We ran r²SCAN on La2CuGaO6 (#87) and found that its net moment is 0.00 μB per atom. When Mg2TcH7 (#15) is calculated with r²SCAN, the net moment is 0.00 μB per atom. When α-Cu(IO3)2 is calculated with r2SCAN+D4 (remark: the magnetic order is undecided), the net moment is 0.11 μB per atom. We ran r2SCAN+U on CaSmCrO4 (#36) (remark: 4f moments left out) and found that its net moment is 0.00 μB per atom. When Na5Rh2RuO8 (C2/m) is calculated with r²SCAN (remark: the magnetic order is undecided), the net moment is 0.08 μB per atom. We ran GGA-PBE on CeB3C3 (#223) and found that its net moment is 0.14 μB per atom. When Ca4P2O (I4/mmm) is calculated with r²SCAN, the net moment is 0.00 μB per atom. When Na3CuF4 (#160) is calculated with r2SCAN+rVV10, the net moment is 0.00 μB per atom. When KLiV2O6 (#82) is calculated with r²SCAN, the net moment is 0.00 μB per atom. We ran r2SCANh on KAgC2O5 (#1) and found that its net moment is 0.00 μB per atom. When Mn2Zn2N (#139) is calculated with GGA-PBE, the net moment is 0.00 μB per atom. When LiAgO (#67) is calculated with r²SCAN, the net moment is 0.00 μB per atom. We ran r²SCAN on RbGdHgS3 (#63) and found that its net moment is 0.00 μB per atom. When LaCuSiH (#129) is calculated with r²SCAN, the net moment is 0.00 μB per atom. We ran r²SCAN on AgCrSnS4 (#74) and found that its net moment is 0.00 μB per atom. When Na2HgO2 (I4/mmm) is calculated with r²SCAN, the net moment is 0.00 μB per atom.